Calculated properties

- CuAg2Co (P4mm), (110) slab, 5.8 Å slab: EAM (force field) surface energy per unit area 1.2 J m-2
- Sn2In3 (C2/m), (110) slab, 13.8 Å slab: GGA-PBE surface energy per unit area 0.3 J m-2
- 4H-Ag, (0001) slab, 7.0 Å slab: GGA-PBEsol surface energy per unit area 1.0 J m-2; vs experimental value: Ag (Fm-3m): mean surface energy 1.1 J/m²
- CsKS (F-43m), (110) surface, 5.5 Å film: PBE+D3(BJ) (remark: doubtful: it includes the strain energy of another functional's geometry) surface energy per unit area 0.2 J m-2
- rock-salt ZnO, (001) slab, 10.7 Å slab: MACE-MPA-0 (machine-learned potential) surface energy per unit area 0.7 J m-2
- brookite (TiO2), (010) slab, 13.9 Å slab: GGA-PBEsol (remark: doubtful: it includes the strain energy of another functional's geometry) surface energy per unit area 0.9 J m-2; vs experimental value: TiO2 (brookite, Pbca): mean surface energy 1 J/m² (calorimetry)
- α-CdSO4, (100) slab, 9.8 Å slab: PET-OMAD-S (machine-learned potential) surface energy per unit area 0.4 J m-2
- hexagonal SnNi3, (0001) slab, 4.2 Å slab: PET-OMat-S (machine-learned potential) surface energy per unit area 1.3 J m-2